Simulation summary

Calculations on the (001) facet of trirutile-type nickel tantalate (9.0 Å film) with DFT (r2SCAN) yield a surface energy γ of 2.43 J/m2.